First-principles data

[r2SCAN+rVV10] Be-doped polar orthorhombic Hf₀.₅Zr₀.₅O₂ (Pca2₁) with Be on 6.25% of cation sites and charge-compensating vacancies on 3.12% of O sites, zero pressure, one Hf₁₅Zr₁₅Be₂O₆₂ SQS (remark: not checked against measurements): mean optical dielectric constant = 4.71
[LDA] monoclinic (P21/c) ZrO2 with La on 6.25% of the cation sites and V on 6.25% of the cation sites, stress-free, one quasi-random Zr28La2V2O64 cell (remark: not checked against measurements): mean optical dielectric constant = 5.51
[HSE06] P42/nmc-phase ZrO₂ with 6.25% Y cation substitution, charge-compensated by vacancies on 1.56% of O sites, plus uncompensated vacancies on another 1.56% of O sites, zero pressure, one Zr₃₀Y₂O₆₂ SQS (remark: not checked against measurements): mean optical dielectric constant = 4.84
[PBEsol] polar o-ZrO₂ co-doped with cation-site Sc (3.12%) and anion-site Cl (1.56%), zero pressure, one Zr₃₁ScO₆₃Cl SQS (remark: not checked against measurements): mean optical dielectric constant = 5.54
[PBEsol] Sr- and Ta-codoped o-ZrO₂ (Pca2₁), Sr at 3.12% and Ta at 6.25% of the cation sublattice, zero pressure, one Zr₂₉Ta₂SrO₆₄ SQS (remark: not checked against measurements): mean optical dielectric constant = 5.53
[LDA] ZrO₂ in the tetragonal P42/nmc structure with Y replacing 6.25% of the cations, charge-balanced by vacancies on 1.56% of the O sites, epitaxial constraint: polar phase (001), biaxial strain +2%, orientation of lowest energy for this phase, 1 SQS, Zr₃₀Y₂O₆₃ (remark: not checked against measurements; the tetragonal cell is distorted, and is tetragonal only on average): mean optical dielectric constant = 5.28
[r2SCAN+rVV10] Hf₀.₅Zr₀.₅O₂ in the tetragonal P42/nmc structure with Sc replacing 18.8% of the cations, charge-balanced by vacancies on 4.69% of the O sites, zero pressure, one Hf₁₃Zr₁₃Sc₆O₆₁ SQS (remark: not checked against measurements; the tetragonal cell is distorted, and is tetragonal only on average; nearer to cubic than to tetragonal): mean optical dielectric constant = 4.83
[r2SCAN+rVV10] Si-doped monoclinic Hf₀.₅Zr₀.₅O₂ (P21/c) with 6.25% of cation sites substituted, zero pressure, one Hf₁₅Zr₁₅Si₂O₆₄ SQS (remark: not checked against measurements): mean optical dielectric constant = 4.62
[r2SCAN+rVV10] tetragonal (P42/nmc) ZrO2 with Ti on 6.25% of the cation sites, clamped to the polar phase's (111) plane at -3% biaxial strain, in its own lowest orientation, one quasi-random Zr30Ti2O64 cell (remark: not checked against measurements; the tetragonal cell is distorted, and is tetragonal only on average): mean optical dielectric constant = 5.03
[r2SCAN+rVV10] t-HfO₂ (P42/nmc) with 3.12% N on the anion sites and 1.56% compensating O vacancies (per O site), Hf₃₂O₆₁N₂ supercell, zero stress (remark: not checked against measurements; the tetragonal cell is distorted, and is tetragonal only on average; the atoms moved further after the cell was relaxed, which leaves some stress): mean optical dielectric constant = 4.84
[r2SCAN+rVV10] tetragonal P42/nmc HfO₂, -3% biaxial strain relative to the polar phase's (111) plane, lowest-energy orientation for this phase (remark: not checked against measurements; the tetragonal cell is distorted, and is tetragonal only on average): mean optical dielectric constant = 4.52
[r2SCAN] tetragonal (P42/nmc) HfO2 with Sr on 6.25% of the cation sites and compensating vacancies on 3.12% of the O sites, clamped to the polar phase's (001) plane at 0% biaxial strain, in its own lowest orientation, one quasi-random Hf30Sr2O62 cell (remark: not checked against measurements; the tetragonal cell is distorted, and is tetragonal only on average): mean optical dielectric constant = 4.60
[PBEsol] gallium and niobium co-doped ZrO₂, monoclinic P21/c polymorph, 6.25% and 6.25% of cation sites respectively, zero pressure, one Zr₂₈Ga₂Nb₂O₆₄ SQS (remark: not checked against measurements): mean optical dielectric constant = 5.38
[r2SCAN] monoclinic (P21/c) HfO2 with Sc on 3.12% of the cation sites and F on 1.56% of the anion sites, stress-free, one quasi-random Hf31ScO63F cell (remark: not checked against measurements): mean optical dielectric constant = 4.52
[HSE06] Sc/Nb co-doped tetragonal HfO₂ (P42/nmc) with 3.12% Sc and 3.12% Nb on the cation sites, zero pressure, one Hf₃₀ScNbO₆₄ SQS (remark: not checked against measurements; the tetragonal cell is distorted, and is tetragonal only on average): mean optical dielectric constant = 4.41
[LDA] polar orthorhombic (Pca21) ZrO2 with Mg on 3.12% of the cation sites and W on 3.12% of the cation sites, stress-free, one quasi-random Zr30MgWO64 cell (remark: not checked against measurements): mean optical dielectric constant = 5.54
[r2SCAN+rVV10] P42/nmc ZrO₂ containing 12.5 cation% Ta and compensating cation vacancies on 3.12% of the cation sites, zero pressure, one Zr₂₇Ta₄O₆₄ SQS (remark: not checked against measurements; the tetragonal cell is distorted, and is tetragonal only on average): mean optical dielectric constant = 5.12
[r2SCAN+rVV10] yttrium and vanadium co-doped ZrO₂, monoclinic P21/c polymorph, 9.38% and 9.38% of cation sites respectively, zero pressure, one Zr₂₆Y₃V₃O₆₄ SQS (remark: not checked against measurements): mean optical dielectric constant = 5.06
[HSE06] Hf₀.₅Zr₀.₅O₂ in the tetragonal P42/nmc structure with Cr replacing 12.5% of the cations, charge-balanced by vacancies on 3.12% of the O sites, zero pressure, one Hf₁₄Zr₁₄Cr₄O₆₂ SQS (remark: not checked against measurements; the tetragonal cell is distorted, and is tetragonal only on average): mean optical dielectric constant = 4.60
[HSE06] tetragonal (P42/nmc) HfO2 with Al on 3.12% of the cation sites, Gd on 3.12% of the cation sites and compensating vacancies on 1.56% of the O sites, stress-free, one quasi-random Hf30AlGdO63 cell (remark: not checked against measurements; the tetragonal cell is distorted, and is tetragonal only on average): mean optical dielectric constant = 4.32
[HSE06] Er-doped polar orthorhombic Hf₀.₅Zr₀.₅O₂ (Pca2₁) with Er on 18.8% of cation sites and charge-compensating vacancies on 4.69% of O sites, zero pressure, one Hf₁₃Zr₁₃Er₆O₆₁ SQS (remark: not checked against measurements; the polar phase is strongly distorted; a more distorted form of the stress-free polar phase is lower): mean optical dielectric constant = 4.36
[HSE06] polar orthorhombic (Pca21) HfO2 with Lu on 3.12% of the cation sites and Nb on 3.12% of the cation sites, stress-free, one quasi-random Hf30LuNbO64 cell (remark: not checked against measurements): mean optical dielectric constant = 4.45
[HSE06] Ca-doped monoclinic Hf₀.₅Zr₀.₅O₂ (P21/c) with Ca on 3.12% of cation sites and charge-compensating vacancies on 1.56% of O sites, zero pressure, one Zr₁₆Hf₁₅CaO₆₃ SQS (remark: not checked against measurements): mean optical dielectric constant = 4.33
[LDA] polar orthorhombic (Pca2_1) HfO₂, Gd on 6.25% of cation sites, Ce on 3.12% of cation sites, compensating O vacancies on 1.56% of O sites, zero pressure, one Hf₂₉Gd₂CeO₆₃ SQS (remark: not checked against measurements): mean optical dielectric constant = 5.20
[PBEsol] tetragonal P42/nmc HfO₂ co-doped with Ta on 3.12% of cation sites and N on 1.56% of anion sites, zero pressure, one Hf₃₁TaO₆₃N SQS (remark: not checked against measurements; the tetragonal cell is distorted, and is tetragonal only on average; the cell is held, and may deform if free): mean optical dielectric constant = 5.17
[r2SCAN+rVV10] tetragonal (P42/nmc) Hf0.5Zr0.5O2 with In on 3.12% of the cation sites and Ta on 3.12% of the cation sites, stress-free, one quasi-random Hf15Zr15InTaO64 cell (remark: not checked against measurements; the cell is held, and may deform if free): mean optical dielectric constant = 4.94
[PBEsol] ZrO₂ in the tetragonal P42/nmc structure with Nd replacing 6.25% of the cations, charge-balanced by vacancies on 1.56% of the O sites, epitaxial constraint: polar phase (111), biaxial strain 0%, orientation of lowest energy for this phase, 1 SQS, Zr₃₀Nd₂O₆₃ (remark: not checked against measurements; the tetragonal cell is distorted, and is tetragonal only on average): mean optical dielectric constant = 5.49
[HSE06] Ti-doped monoclinic ZrO₂ (P21/c) with 37.5% of cation sites substituted, zero pressure, one Zr₂₀Ti₁₂O₆₄ SQS (remark: not checked against measurements): mean optical dielectric constant = 4.94
[LDA] Ge/Ti co-doped tetragonal Hf₀.₅Zr₀.₅O₂ (P42/nmc) with 3.12% Ge and 3.12% Ti on the cation sites, zero pressure, one Hf₁₅Zr₁₅GeTiO₆₄ SQS (remark: not checked against measurements; the cell is held, and may deform if free): mean optical dielectric constant = 5.43
[HSE06] polar orthorhombic (Pca21) ZrO2 with Sc on 12.5% of the cation sites and Ta on 12.5% of the cation sites, stress-free, one quasi-random Zr24Sc4Ta4O64 cell (remark: not checked against measurements): mean optical dielectric constant = 4.71
[PBEsol] Ce-doped tetragonal Hf₀.₅Zr₀.₅O₂ (P42/nmc) with 6.25% of the cation sites substituted, zero pressure, one Hf₁₅Zr₁₅Ce₂O₆₄ SQS (remark: not checked against measurements): mean optical dielectric constant = 5.56
[PBEsol] Gd/Ta co-doped tetragonal ZrO₂ (P42/nmc) with 3.12% Gd and 3.12% Ta on the cation sites, zero pressure, one Zr₃₀GdTaO₆₄ SQS (remark: not checked against measurements): mean optical dielectric constant = 5.57